Formula  System  Functional  Remark  Result
CH3NCHC(CH2)O adsorbed on Ni-terminated δ-Ni2Si(100) (axes b < a < c)  -  rev-vdW-DF2  -  net Bader charge on the adsorbate -1.43 e; work function change on adsorption (one adsorbate per 1.05 nm²) -0.72 eV; highest harmonic wavenumber of the adsorbate 3131 cm-1
AlH(acac) fragment on mixed-terminated (Al/Ir) IrAl(110)  acac: acetylacetonate  rev-vdW-DF2  a bond is so stretched that an adsorbate may be little more than its pieces  net Bader charge on the adsorbate 1.10 e; work function change on adsorption (one adsorbate per 1.02 nm²) -1.72 eV; highest harmonic wavenumber of the adsorbate 3119 cm-1
Ru(tmm)(CO)3 adsorbed on Ru(0001) precovered with 10.1 O per nm²  1.59 nm² cell, tmm: trimethylenemethane  rev-vdW-DF2  -  net Bader charge on the adsorbate -0.03 e; work function change on adsorption -0.81 eV; highest harmonic wavenumber of the adsorbate 3141 cm-1
nitrogen adatom on fluorine-precovered rhodium (111) (13.9 × 10¹⁴ F atoms/cm²)  cell cross-section 1.01 nm^2  rev-vdW-DF2  -  net Bader charge on the adsorbate -0.52 e; work function change on adsorption -0.14 eV; highest harmonic wavenumber of the adsorbate 557 cm-1